Computed values

When a gallium dopant on a germanium site (GaGe) in BaB<sub>2</sub>GeO<sub>6</sub> (R-3) (1 in 7) is calculated with HSE06 (remark: doubtful: it includes the strain energy of another functional's geometry), the substitution energy is 2.3 eV. When a lead dopant on an indium site (PbIn) (site 2 of 3) in In<sub>6</sub>Cu<sub>6</sub>La (C2/m) (1 in 12) is calculated with PBEsol, the substitution energy is 0.7 eV. We ran SevenNet-l3i5 (machine-learned potential) on a sulfur dopant on a nitrogen site (SN) in InZnTi<sub>4</sub>N<sub>2</sub> (P-6m2) (1 in 8) and found that its substitution energy is 1.2 eV. We ran HSE06 on an iron dopant on a nickel site (FeNi) in RuNiLa<sub>2</sub>O<sub>6</sub> (P2<sub>1</sub>/c) (1 in 4) (remark: doubtful: it includes the strain energy of another functional's geometry) and found that its substitution energy is -0.3 eV. We ran r2SCAN+rVV10 on a strontium dopant on a cesium site (SrCs) in HfCs<sub>2</sub>BrI<sub>5</sub> (I4mm) (1 in 8) and found that its substitution energy is 0.9 eV. We ran PET-MAD-S 1.6 (machine-learned potential) on an indium dopant on an aluminum site (InAl) in AlGaSc<sub>2</sub>N<sub>4</sub> (P2/m) (1 in 4) and found that its substitution energy is 3.3 eV. When a zinc dopant on a silicon site (ZnSi) (next to 1 Ge, 4 Mo, 4 Si and 1 W) in MoW<sub>2</sub>Ge<sub>3</sub>Si<sub>3</sub> (Fmm2) (1 in 12) is calculated with HSE06, the substitution energy is 1.3 eV. We ran rVV10 on an indium dopant on a tin site (InSn) (site 2 of 3) in PtSn<sub>3</sub>S<sub>3</sub>Se<sub>5</sub> (P3m1) (1 in 9) and found that its substitution energy is -0.1 eV. We ran HSE06 on P substituting for Te (site 1 of 2) in NbMo3Se6Te2 (P3m1) (1 in 8) (remark: doubtful: it includes the strain energy of another functional's geometry) and found that its substitution energy is 0.6 eV. When a gallium dopant on a tin site (GaSn) in ordered Sn<sub>0.1</sub>Si<sub>0.9</sub> (I-4) (1 in 4) is calculated with r2SCAN (remark: doubtful), the substitution energy is 0.1 eV. We ran BLYP on Li substituting for Zn (next to 1 Pd and 2 Zn) in Ba3Pd2Zn4 (C2/m) (1 in 12) (remark: doubtful: it includes the strain energy of another functional's geometry) and found that its substitution energy is 0.3 eV. When a silicon dopant on a germanium site (SiGe) in spinel Mg<sub>2</sub>GeO<sub>4</sub> (1 in 8) is calculated with r2SCAN, the substitution energy is -3.2 eV. We ran GAM on a phosphorus dopant on a sulfur site (PS) (site 2 of 3) in β-LaS<sub>2</sub> (1 in 32) (remark: doubtful: it includes the strain energy of another functional's geometry) and found that its substitution energy is 1.2 eV. We ran BEEF-vdW on a titanium dopant on a scandium site (TiSc) in AlNb<sub>2</sub>Sc (P4/mmm) (1 in 8) (remark: doubtful: it includes the strain energy of another functional's geometry) and found that its substitution energy is -0.2 eV. When a cobalt dopant on a nickel site (CoNi) in NiIrBaSi<sub>2</sub> (I-4m2) (1 in 5) is calculated with r2SCAN, the substitution energy is 0.1 eV. When Sb substituting for Sn (site 2 of 3) in Ba2Rh3IrSn4 (P-4m2) (1 in 16) is calculated with SevenNet-0 (machine-learned potential), the substitution energy is -0.1 eV. We ran SevenNet-l3i5 (machine-learned potential) on B substituting for Cu in Cu2HgSnTe4 (I-42m) (1 in 8) and found that its substitution energy is 1.8 eV. We ran HSE06+D3(BJ) on a germanium dopant on a bismuth site (GeBi) in Bi<sub>2</sub>Sr<sub>3</sub>Se<sub>6</sub> (R-3m) (1 in 6) (remark: doubtful: it includes the strain energy of another functional's geometry) and found that its substitution energy is 1.3 eV. When Br substituting for S (site 3 of 4) in Hf3NbS8 (P-3m1) (1 in 24) is calculated with HSE06+D3(BJ), the substitution energy is 0.5 eV. We ran mBEEF on a hafnium dopant on a scandium site (HfSc) (11-fold site) in RuSc<sub>6</sub>P<sub>2</sub> (P31m) (1 in 18) (remark: doubtful: it includes the strain energy of another functional's geometry) and found that its substitution energy is 0.3 eV. We ran r2SCAN+rVV10 on a vanadium dopant on a zirconium site in ZrBaO<sub>3</sub> (I4/mcm) (1 in 8) and found that its substitution energy is 3.4 eV. We ran r2SCAN on a silicon dopant on a germanium site (SiGe) in Al<sub>3</sub>ZnSc<sub>3</sub>Ge<sub>2</sub> (P31m) (1 in 6) and found that its substitution energy is 0.1 eV. We ran LDA on As substituting for S (site 1 of 5) in Pb4Sn2S5Se (Pm) (1 in 20) (remark: doubtful) and found that its substitution energy is 1.4 eV. When O substituting for N (site 2 of 2) in Hf2Ti3N4 (P-3m1) (1 in 16) is calculated with HSE06, the substitution energy is -1.4 eV.